First-principles data

1. a-Zn$_{0.43}$Sn$_{0.4}$Hf$_{0.17}$O$_{1.57}$: r²SCAN+rVV10 (remark: a learned potential made the glass) mean Z*_Hf 4.94 e, mean Z*_O -2.18 e, mean Z*_Sn 4.07 e, mean Z*_Zn 2.21 e
2. amorphous Si56B25Al10Li9 oxide: r²SCAN+rVV10 (remark: a learned potential made the glass) vibrational specific heat (harmonic, T = 100 K) 0.293 J/(g K), vibrational specific heat (harmonic, T = 150 K) 0.453 J/(g K), vibrational specific heat (harmonic, T = 200 K) 0.589 J/(g K), vibrational specific heat (harmonic, T = 250 K) 0.704 J/(g K), vibrational specific heat (harmonic, T = 300 K) 0.801 J/(g K), vibrational specific heat (harmonic, T = 400 K) 0.953 J/(g K)